WTaGeSi3 in Amm2 was studied in HSEsol, where its calculated electronic band gap equals 0.00 eV. Within PET-OMat-S (machine-learned potential), ZnCd3S4 in P63mc is found to have a CdS–ZnS mixing energy (P63mc endmembers as reference) of 7.710 meV atom⁻¹.